Relaxed structures from a DFT study of F on C's site at the C core of the 90° Shockley partial in SiC (F-43m)

They can include metastable forms and reference structures, such as a clean host or a free molecule. Learned potentials proposed many of the starting structures, and made any amorphous part.

The defect in the perfect supercell (C287FSi288, charge +1), relaxed in r2SCAN:
576
Lattice="16.0065 -15.0911 0 16.0065 15.0911 0 0 0 12.3218" pbc="T T T"
C 16.009 -13.199 0.01
Si 17.787 -12.573 0.007
C 12.453 -10.675 0.01
C 17.786 -10.686 0.004
Si 14.232 -10.051 0.007
Si 19.563 -10.061 0.001
C 8.891 -8.17 0.007
C 14.23 -8.167 0.004
Si 10.67 -7.541 0.006
Si 16.008 -7.541 0.002
C 10.67 -5.656 0.005
C 16.01 -5.655 -0.001
Si 7.112 -5.029 0.007
Si 12.449 -5.028 0.002
C 7.112 -3.144 0.006
C 12.45 -3.143 0.001
Si 3.556 -2.515 0.009
Si 8.891 -2.516 0.004
C 3.555 -0.629 0.008
C 8.891 -0.63 0.002
C 24.911 -0.56 0.03
C 30.241 -0.619 0.018
Si 0.007 0.008 0.014
Si 5.335 -0.002 0.005
Si 10.67 -0.004 0
Si 21.343 0.005 -0.001
Si 26.69 0.054 0.03
C 5.334 1.884 0.003
C 10.671 1.883 -0.001
C 21.344 1.889 0.002
C 26.684 1.922 0.02
Si 7.112 2.508 0.001
Si 17.784 2.517 0
Si 23.121 2.522 0.009
Si 28.465 2.537 0.015
C 17.784 4.403 0.002
C 23.121 4.405 0.006
Si 14.227 5.029 0
Si 19.562 5.033 0.005
Si 24.898 5.038 0.009
C 14.225 6.918 0.002
C 19.561 6.918 0.007
Si 16.006 7.546 0.005
Si 21.34 7.548 0.007
C 16.002 9.434 0.01
C 21.339 9.433 0.008
Si 12.458 10.074 0.004
Si 17.783 10.062 0.01
C 17.782 11.949 0.011
Si 14.252 12.587 0.031
C 28.492 -3.137 0.068
Si 25.026 -2.411 0.083
C 15.119 -10.684 1.547
C 20.453 -10.689 1.541
Si 16.897 -10.057 1.544
Si 11.561 -10.05 1.55
C 11.56 -8.167 1.547
C 16.898 -8.17 1.541
C 22.232 -8.174 1.535
Si 8.002 -7.541 1.548
Si 13.339 -7.54 1.544
Si 18.675 -7.543 1.539
C 8.001 -5.657 1.547
C 13.34 -5.655 1.542
C 18.681 -5.655 1.535
C 24.016 -5.658 1.531
Si 9.78 -5.028 1.545
Si 15.118 -5.028 1.539
Si 20.46 -5.027 1.53
Si 25.783 -5.018 1.542
C 4.444 -3.143 1.549
C 9.781 -3.143 1.544
C 15.12 -3.142 1.537
C 20.481 -3.14 1.52
Si 6.223 -2.515 1.547
Si 11.559 -2.516 1.541
Si 16.898 -2.513 1.534
Si 22.27 -2.508 1.514
C 6.223 -0.629 1.545
C 11.56 -0.63 1.54
C 16.897 -0.627 1.536
C 22.242 -0.624 1.534
Si 2.671 0.002 1.549
Si 8.002 -0.003 1.543
Si 13.338 -0.002 1.538
Si 18.674 0.003 1.536
C 2.669 1.889 1.546
C 8.002 1.884 1.541
C 13.339 1.885 1.538
C 18.675 1.888 1.539
Si 4.447 2.515 1.544
Si 9.781 2.509 1.539
Si 15.117 2.515 1.539
Si 20.452 2.519 1.542
C 9.781 4.398 1.538
C 15.116 4.403 1.54
C 20.452 4.404 1.544
Si 6.224 5.027 1.539
Si 11.558 5.026 1.535
Si 16.895 5.032 1.543
Si 22.23 5.036 1.547
C 11.557 6.923 1.531
C 16.893 6.919 1.546
C 22.23 6.92 1.548
Si 8.002 7.541 1.536
Si 13.34 7.548 1.541
Si 18.673 7.547 1.547
C 13.331 9.436 1.545
C 18.671 9.434 1.55
Si 20.451 10.062 1.549
Si 15.121 -12.569 1.55
C 25.822 -3.138 1.594
Si 27.594 -2.505 1.594
C 0.892 -0.625 1.553
C 27.572 -0.618 1.559
Si 24.007 0.031 1.562
Si 29.354 0.012 1.558
C 24.009 1.908 1.556
C 29.348 1.896 1.553
Si 25.788 2.537 1.558
C 25.788 4.416 1.553
Si 15.118 10.065 1.551
C 15.13 11.952 1.566
Si 16.905 12.58 1.558
C 16.008 -13.201 3.09
Si 17.786 -12.573 3.087
C 12.45 -10.684 3.089
C 17.785 -10.687 3.084
Si 14.229 -10.056 3.087
Si 19.563 -10.061 3.081
C 8.891 -8.168 3.089
C 14.228 -8.171 3.084
C 19.564 -8.173 3.079
Si 10.67 -7.54 3.087
Si 16.007 -7.543 3.081
Si 21.341 -7.547 3.076
C 10.67 -5.656 3.085
C 16.009 -5.657 3.079
C 21.345 -5.658 3.072
Si 7.112 -5.029 3.088
Si 12.449 -5.028 3.082
Si 17.787 -5.028 3.074
Si 23.12 -5.03 3.071
C 7.112 -3.143 3.087
C 12.45 -3.143 3.081
C 17.793 -3.142 3.07
C 23.13 -3.142 3.066
C 28.472 -3.141 3.12
Si 3.558 -2.514 3.092
Si 8.891 -2.516 3.084
Si 14.228 -2.515 3.077
Si 19.572 -2.512 3.064
Si 24.901 -2.504 3.093
C 3.557 -0.628 3.089
C 8.892 -0.63 3.083
C 14.229 -0.629 3.078
C 19.566 -0.627 3.074
C 24.901 -0.62 3.091
C 30.237 -0.624 3.097
Si 0.004 0.005 3.093
Si 5.335 -0.001 3.086
Si 10.671 -0.003 3.08
Si 16.006 0.001 3.076
Si 21.341 0.004 3.075
Si 26.68 0.012 3.098
C 5.335 1.886 3.084
C 10.671 1.884 3.079
C 16.006 1.888 3.079
C 21.342 1.889 3.082
C 26.678 1.895 3.094
Si 7.113 2.512 3.081
Si 12.449 2.512 3.077
Si 17.784 2.517 3.08
Si 23.116 2.53 3.091
Si 28.458 2.524 3.092
C 7.114 4.401 3.078
C 12.448 4.402 3.075
C 17.784 4.404 3.083
C 23.118 4.411 3.091
Si 8.891 5.025 3.077
Si 14.227 5.03 3.079
Si 19.562 5.033 3.085
Si 24.897 5.041 3.091
C 8.893 6.915 3.074
C 14.225 6.919 3.081
C 19.561 6.919 3.087
Si 10.669 7.544 3.075
Si 16.005 7.547 3.086
Si 21.34 7.548 3.089
C 10.674 9.432 3.068
C 16.002 9.434 3.091
C 21.339 9.433 3.089
Si 12.453 10.064 3.091
Si 17.784 10.063 3.091
C 17.787 11.949 3.097
Si 14.241 12.582 3.106
Si 15.118 -12.572 4.63
C 15.116 -10.687 4.627
C 20.452 -10.69 4.621
Si 11.559 -10.055 4.629
Si 16.895 -10.059 4.624
C 11.559 -8.171 4.627
C 16.895 -8.173 4.622
C 22.23 -8.176 4.616
Si 8.001 -7.541 4.629
Si 13.338 -7.543 4.624
Si 18.672 -7.546 4.618
C 8.001 -5.657 4.628
C 13.338 -5.658 4.622
C 18.673 -5.659 4.615
C 24.01 -5.661 4.61
Si 9.78 -5.029 4.626
Si 15.116 -5.029 4.619
Si 20.448 -5.031 4.61
Si 25.786 -5.033 4.607
C 4.443 -3.143 4.632
C 9.781 -3.144 4.624
C 15.118 -3.143 4.616
C 20.45 -3.144 4.607
C 25.792 -3.146 4.615
Si 6.223 -2.516 4.628
Si 11.56 -2.516 4.621
Si 16.894 -2.514 4.611
Si 22.222 -2.512 4.599
Si 27.571 -2.51 4.646
C 0.888 -0.627 4.633
C 6.223 -0.629 4.626
C 11.561 -0.63 4.62
C 16.896 -0.628 4.616
C 22.23 -0.626 4.616
C 27.566 -0.625 4.637
Si 2.668 0.001 4.63
Si 8.002 -0.003 4.623
Si 13.339 -0.002 4.618
Si 18.672 0.002 4.614
Si 24.004 0.012 4.623
Si 29.347 0.006 4.636
C 2.667 1.887 4.627
C 8.002 1.884 4.621
C 13.339 1.884 4.616
C 18.674 1.888 4.62
C 24.008 1.893 4.629
C 29.344 1.89 4.632
Si 4.445 2.514 4.624
Si 9.781 2.51 4.619
Si 15.117 2.515 4.619
Si 20.45 2.519 4.622
Si 25.787 2.523 4.632
C 9.781 4.398 4.616
C 15.116 4.403 4.62
C 20.451 4.404 4.626
C 25.787 4.406 4.63
Si 6.223 5.026 4.619
Si 11.56 5.024 4.615
Si 16.894 5.032 4.623
Si 22.229 5.036 4.63
C 11.56 6.913 4.611
C 16.892 6.919 4.627
C 22.229 6.92 4.63
Si 8 7.54 4.613
Si 13.338 7.545 4.623
Si 18.672 7.547 4.628
C 13.336 9.433 4.63
C 18.669 9.434 4.632
Si 15.117 10.063 4.634
Si 20.45 10.062 4.63
C 15.118 11.949 4.645
Si 16.897 12.578 4.638
Si 23.11 -5.035 6.142
C 23.109 -3.145 6.139
Si 19.548 -2.514 6.144
Si 24.886 -2.511 6.113
Si 10.67 7.531 6.147
C 10.671 9.422 6.145
Si 16.005 -15.089 6.173
C 16.004 -13.204 6.17
Si 17.783 -12.576 6.167
C 12.447 -10.687 6.169
C 17.782 -10.69 6.164
Si 14.227 -10.059 6.167
Si 19.56 -10.064 6.161
C 8.891 -8.172 6.169
C 14.226 -8.173 6.165
C 19.56 -8.176 6.159
Si 21.337 -7.551 6.154
Si 10.67 -7.543 6.167
Si 16.003 -7.545 6.161
C 10.67 -5.658 6.165
C 16.004 -5.659 6.159
C 21.337 -5.662 6.152
Si 7.112 -5.029 6.168
Si 12.449 -5.03 6.163
Si 17.779 -5.031 6.154
C 7.112 -3.144 6.168
C 12.45 -3.144 6.161
C 17.778 -3.145 6.152
C 28.448 -3.143 6.193
Si 3.553 -2.515 6.173
Si 8.891 -2.517 6.165
Si 14.228 -2.516 6.158
C 3.554 -0.629 6.17
C 8.892 -0.631 6.163
C 14.229 -0.629 6.158
C 19.561 -0.629 6.155
C 24.895 -0.628 6.162
C 30.23 -0.627 6.177
Si 5.333 -0.003 6.166
Si 10.671 -0.005 6.16
Si 16.006 0 6.157
Si 21.334 0.006 6.153
Si 26.677 0.007 6.172
C 5.333 1.884 6.164
C 10.671 1.882 6.158
C 16.006 1.887 6.159
C 21.34 1.889 6.163
C 26.675 1.889 6.173
Si 7.112 2.509 6.161
Si 12.45 2.508 6.156
Si 17.783 2.516 6.161
Si 23.117 2.518 6.168
Si 28.456 2.52 6.171
C 7.112 4.397 6.159
C 12.451 4.394 6.153
C 17.783 4.403 6.163
C 23.12 4.402 6.171
Si 8.89 5.02 6.155
Si 14.227 5.029 6.16
Si 19.561 5.032 6.166
Si 24.898 5.034 6.17
C 8.891 6.91 6.153
C 14.225 6.918 6.164
C 19.561 6.918 6.168
Si 16.005 7.547 6.168
Si 21.34 7.548 6.17
C 15.999 9.434 6.175
C 21.339 9.433 6.17
Si 12.448 10.061 6.17
Si 17.781 10.062 6.174
C 17.776 11.948 6.18
Si 14.223 12.579 6.183
C 25.774 -3.155 7.642
Si 15.116 -12.574 7.71
C 15.114 -10.689 7.707
C 20.449 -10.694 7.701
Si 11.559 -10.057 7.709
Si 16.892 -10.062 7.704
C 11.559 -8.173 7.707
C 16.892 -8.175 7.702
C 22.226 -8.182 7.695
Si 8.001 -7.543 7.709
Si 13.337 -7.544 7.705
Si 18.667 -7.549 7.698
C 8.001 -5.658 7.708
C 13.338 -5.658 7.703
C 18.667 -5.662 7.695
C 24.002 -5.671 7.685
Si 25.777 -5.058 7.664
Si 9.78 -5.03 7.706
Si 15.116 -5.03 7.7
Si 20.438 -5.037 7.687
C 4.443 -3.144 7.711
C 9.781 -3.144 7.704
C 15.118 -3.144 7.7
C 20.428 -3.149 7.683
Si 6.223 -2.517 7.708
Si 11.56 -2.517 7.702
Si 16.894 -2.515 7.697
Si 22.182 -2.513 7.657
Si 27.551 -2.508 7.726
C 0.883 -0.629 7.714
C 6.222 -0.631 7.706
C 11.56 -0.631 7.701
C 16.896 -0.629 7.698
C 22.225 -0.63 7.695
C 27.56 -0.628 7.718
Si 2.664 -0.002 7.71
Si 8.002 -0.005 7.703
Si 13.338 -0.003 7.699
Si 18.672 0.001 7.698
Si 23.999 0.002 7.693
Si 29.344 0.004 7.715
C 2.664 1.885 7.707
C 8.001 1.881 7.701
C 13.338 1.884 7.698
C 18.674 1.887 7.701
C 24.011 1.88 7.714
C 29.341 1.888 7.713
Si 4.443 2.51 7.704
Si 9.78 2.504 7.698
Si 15.116 2.514 7.7
Si 20.45 2.518 7.704
Si 25.789 2.519 7.712
C 9.781 4.39 7.694
C 15.115 4.402 7.701
C 20.451 4.403 7.706
C 25.786 4.402 7.711
Si 6.22 5.02 7.698
Si 11.562 5.01 7.69
Si 16.894 5.031 7.704
Si 22.229 5.033 7.709
C 11.564 6.894 7.681
C 16.892 6.918 7.707
C 22.229 6.918 7.709
Si 7.996 7.527 7.689
Si 13.337 7.543 7.704
Si 18.672 7.546 7.709
C 13.325 9.438 7.717
C 18.67 9.432 7.712
Si 15.109 10.063 7.716
Si 20.45 10.061 7.71
C 15.09 11.95 7.733
Si 16.883 12.577 7.721
Si 24.755 -2.494 9.001
Si 17.783 -12.578 9.247
C 12.447 -10.687 9.25
C 17.781 -10.691 9.244
Si 14.227 -10.057 9.248
Si 19.558 -10.067 9.241
C 8.891 -8.172 9.249
C 14.227 -8.172 9.245
C 19.556 -8.179 9.238
Si 21.329 -7.56 9.232
Si 10.67 -7.542 9.247
Si 16.005 -7.544 9.243
C 10.67 -5.658 9.246
C 16.006 -5.658 9.241
C 21.327 -5.67 9.229
Si 23.091 -5.059 9.21
Si 7.112 -5.03 9.248
Si 12.449 -5.029 9.244
Si 17.783 -5.03 9.238
C 23.066 -3.156 9.193
C 7.112 -3.144 9.247
C 12.45 -3.144 9.242
C 17.787 -3.144 9.239
Si 8.891 -2.517 9.245
Si 14.228 -2.515 9.24
Si 19.562 -2.514 9.236
C 3.553 -0.63 9.249
C 8.891 -0.631 9.243
C 14.228 -0.629 9.24
C 19.565 -0.629 9.239
Si 5.333 -0.004 9.246
Si 10.67 -0.005 9.241
Si 16.006 0 9.239
Si 21.339 0.004 9.241
C 5.332 1.881 9.244
C 10.67 1.882 9.239
C 16.006 1.887 9.24
C 21.342 1.887 9.244
Si 7.11 2.504 9.241
Si 12.449 2.508 9.239
Si 17.783 2.516 9.242
C 7.108 4.39 9.238
C 12.448 4.396 9.237
C 17.783 4.402 9.244
C 23.12 4.402 9.249
Si 8.888 5.006 9.233
Si 14.227 5.027 9.241
Si 19.561 5.032 9.246
Si 24.898 5.035 9.25
C 8.886 6.893 9.23
C 14.224 6.917 9.244
C 19.561 6.918 9.248
Si 10.677 7.485 9.212
Si 16.005 7.546 9.247
Si 21.34 7.547 9.249
C 10.674 9.369 9.2
C 21.339 9.432 9.25
Si 16.004 -15.09 9.254
C 16.003 -13.204 9.251
C 28.368 -3.135 9.317
Si 3.553 -2.516 9.251
C 24.907 -0.672 9.265
C 30.224 -0.625 9.26
Si 26.69 0.004 9.259
C 26.673 1.885 9.255
Si 23.119 2.519 9.251
Si 28.457 2.521 9.254
C 16 9.433 9.253
Si 12.435 10.06 9.261
Si 17.782 10.061 9.252
C 17.778 11.947 9.255
Si 14.192 12.582 9.281
F 25.439 -3.641 10.188
Si 25.748 -5.312 10.713
Si 15.124 -12.564 10.791
C 15.12 -10.681 10.788
C 20.445 -10.698 10.782
Si 11.561 -10.053 10.79
Si 16.897 -10.056 10.785
C 11.56 -8.17 10.788
C 16.897 -8.171 10.783
C 22.211 -8.198 10.774
Si 8.002 -7.542 10.789
Si 13.339 -7.542 10.786
Si 18.673 -7.545 10.78
C 8.002 -5.658 10.788
C 13.339 -5.657 10.784
C 18.677 -5.657 10.778
C 23.971 -5.722 10.761
Si 9.78 -5.029 10.786
Si 15.117 -5.028 10.782
Si 20.453 -5.03 10.776
C 4.443 -3.144 10.79
C 9.781 -3.144 10.785
C 15.119 -3.143 10.78
C 20.469 -3.143 10.775
Si 6.223 -2.516 10.788
Si 11.56 -2.516 10.783
Si 16.896 -2.514 10.779
Si 22.246 -2.508 10.771
C 0.886 -0.628 10.793
C 6.223 -0.631 10.786
C 11.56 -0.63 10.781
C 16.897 -0.628 10.779
C 22.238 -0.627 10.779
C 27.583 -0.561 10.815
Si 2.666 -0.001 10.79
Si 8.002 -0.005 10.784
Si 13.338 -0.002 10.78
Si 18.673 0.002 10.779
Si 24.008 0.005 10.802
Si 29.364 0.029 10.802
C 2.664 1.884 10.787
C 8.001 1.882 10.782
C 13.338 1.885 10.78
C 18.674 1.888 10.781
C 24.014 1.886 10.787
C 29.354 1.907 10.796
Si 4.442 2.508 10.784
Si 9.78 2.505 10.78
Si 15.116 2.514 10.78
Si 20.451 2.518 10.784
Si 25.79 2.527 10.795
C 9.78 4.393 10.778
C 15.115 4.402 10.782
C 20.452 4.403 10.786
C 25.788 4.408 10.79
Si 6.214 5.01 10.779
Si 11.56 5.015 10.779
Si 16.894 5.031 10.784
Si 22.23 5.034 10.789
C 11.558 6.907 10.774
C 16.893 6.918 10.787
C 22.23 6.918 10.789
Si 7.974 7.485 10.771
Si 13.339 7.542 10.784
Si 18.672 7.547 10.789
C 13.33 9.434 10.791
C 18.67 9.433 10.791
Si 15.115 10.062 10.793
Si 20.451 10.061 10.79
C 15.107 11.949 10.801
Si 16.892 12.578 10.794
Si 27.579 -2.413 10.944
C 19.565 -8.171 12.32
Si 21.341 -7.547 12.318
C 21.356 -5.652 12.311
Si 17.787 -5.027 12.318
Si 23.138 -5.03 12.312
C 17.793 -3.141 12.317
C 23.22 -3.134 12.274
Si 14.228 -2.514 12.32
Si 19.571 -2.512 12.314
C 14.229 -0.628 12.32
C 19.568 -0.627 12.317
Si 16.006 0.001 12.319
C 16.006 1.888 12.32
Si 12.449 2.51 12.32
C 7.111 4.396 12.32
C 12.449 4.398 12.319
Si 8.891 5.015 12.32
C 8.888 6.907 12.315
Si 10.666 7.526 12.312
C 10.652 9.464 12.287
